Within r2SCAN on HSE06 geometries, Zr on the Y site paired with Ca on the Y site in C-type O$_{3}$Y$_{2}$ (charge +1, spin 1/2, on the Y site with 6 O at a mean 2.28 Å and the Y site with 6 O at a mean 2.28 Å, about C1 symmetry, nucleus: Ca with 6 O at 2.34 to 2.50 Å, part of the defect, 2.5 Å from the atom with the most spin) (remark: the isotropic part lacks core polarization) is found to have an isotropic ⁴³Ca hyperfine coupling a of 1.10 MHz and an axial ⁴³Ca hyperfine coupling b (A∥ = a + 2b) of -0.39 MHz.